W (Im-3m), substitutional P (W site) at the 1/2⟨111⟩ dislocation of edge character, Burgers vector 1/2⟨111⟩, line along ⟨112⟩, glide plane (110), one defect per 7.7 Å of line by DFT (PBEsol) -> bulk value of the shortest P bond length 2.71 angstrom, Löwdin charge of P in the bulk -0.12 e
O-deficient, Mg-doped monoclinic HfO2 (P21/c), 3.12% of cation sites holding Mg and 1.56% of O sites empty for charge neutrality, clamped to the polar phase's (001) plane at 0% biaxial strain, in its own lowest orientation, one quasi-random Hf31MgO63 cell by DFT-LDA (remark: not checked against measurements) -> direction-averaged clamped-strain static permittivity 17.1, zero-frequency out-of-plane permittivity, strain-clamped, with the long axis along the film normal and an in-plane twofold axis 14.4, one third of the trace of the optical dielectric tensor 4.93, smallest eigenvalue of the static ε_r tensor at zero strain change 14.1, intermediate principal low-frequency dielectric constant at constant strain, ionic plus electronic 18.2, largest principal static dielectric constant at fixed strain 19.0
transition state for gas-phase ligand exchange between SnCl4 and Al(C2H5)3 to give Sn(C2H5)Cl3 and Al(C2H5)2Cl, singlet path by ωB97X-D3(BJ) -> bond-forming Al···Cl distance 2.51 angstrom, Al–Cl Mayer bond order (forming bond) 0.33
gas-phase ligand exchange Ru(Me-amd)2(CO)2 + BH3 → RuH(Me-amd)(CO)2 + BH2N(C(CH3)(NCH3))(CH3), Me-amd: N,N'-dimethylacetamidinate by ωB97X-D3(BJ) -> singlet TS entropy with respect to the isolated reactants (step 1 of 2, 298 K, 1 bar) -189.1 J/(mol K), vibrational zero-point term in H(TS) − H(separated reactants) for elementary step 1 of 2 along the singlet route 19.3 kJ mol⁻¹
a free-standing (001) film of 4 cation layers cut from α-PbO2-type (Pbcn) GeO2, indexed on a 4.3 × 5.3 × 4.8 Å cell, bare by r2SCAN+rVV10 (remark: not checked against measurements) -> energy of the bulk counterpart above bulk rutile (P42/mnm) 99.7 meV per cation
amorphous SiO2 surface with an OH density of 4.1 nm⁻², reaction O-H* + Hf(NMe2)4 → O-Hf(NMe2)3* + HNMe2 (Hf(NMe2)4 = tetrakis(dimethylamido)hafnium) at a full inhibitor layer of trimethoxy(phenyl)silane (bound by SiPh(OMe)3 + H* → SiC8H11O2* + CH4O; 2.1 per nm²), 1.45 nm² cell by rev-vdW-DF2//r2SCAN+rVV10 (remark: not checked against measurements; one patch of a glass that a learned potential made; the slab has a lower form) -> energy change of reaction from isolated reactants to adsorbed products -0.86 eV, overall reaction energy, separated reactants to separated products -0.86 eV
WSi2 (tungsten silicide) (I4/mmm), In diffusion via vacancies, on Si's site, paired with a vacancy of Si by RPBE on r2SCAN geometries (remark: not checked against measurements; activation energies built on it missed their lab check) -> E_m in the (001) plane 0.84 eV, upper bound on the barrier to 3D long-range migration, E_m 1.61 eV, E_saddle,max (solute hops) − E_min (solute–vacancy pair) 0.45 eV
β-Ga2O3:S (C2/m) with [S] = 3.2×10²¹ cm⁻³ (5.56% of the O sites), periodic array of neutral dopants, site beside 3 Ga (1 of them tetrahedral), at the undoped r2SCAN lattice, no spin-orbit coupling by r2SCAN meta-GGA (remark: not checked against measurements; the valence band edge is ill-defined) -> calculated mean energy of the second-lowest impurity band in the gap (above the valence band edge) 0.59 eV, calculated bottom of the second-lowest impurity band in the gap (above the valence band edge) 0.46 eV, calculated top of the second-lowest impurity band in the gap (above the valence band edge) 0.73 eV, filling of the second-lowest impurity band in the gap 100 %, share on S of the second-lowest impurity band in the gap 36 %, share on S's neighbors of the second-lowest impurity band in the gap 7 %
P42/nmc tetragonal ZrO2, Y on 12.5% of cation sites, compensating O vacancies on 3.12% of O sites, stress-free, one quasi-random Zr28Y4O62 cell by DFT-LDA (remark: not checked against measurements) -> calculated band gap E_g (counting any defect levels) 3.9 eV
gas-phase dissociation SnH2(NCMe) → SnH(NCMe) + H, NCMe: acetonitrile by ωB97M-V//ωB97X-D3(BJ) (remark: not checked against measurements) -> bond dissociation energy at 0 K 2.72 eV
m-HfO2 (111) slab in vacuum (P21/c, 5 cation layers), with 5 H2O taken up on each face per 49 Å² cell by r2SCAN+rVV10 (remark: not checked against measurements) -> surface stress along the 7.26 Å cell edge (tensile positive) 0.07 N/m, surface stress τ transverse to the 7.26 Å unit-cell edge (τ > 0 tensile) -0.95 N/m, magnitude of the surface shear stress along the 7.26 Å cell edge 0.71 N/m
InGaZnO4 with an amorphous structure, Zn atom (bonded to 5 O; to 4 O without the defect; 3.77 Å from the defect) at an O vacancy (charge +2; the missing O was bonded to 1 In, 1 Ga and 1 Zn; nearest metals In at 2.1 Å, Ga at 2.3 Å, Zn at 2.4 Å, In at 3.0 Å and In at 3.4 Å) by LAK on r2SCAN geometries (remark: such values missed their lab check; a learned potential made the glass) -> zinc-67 quadrupolar coupling C_Q 33.4 MHz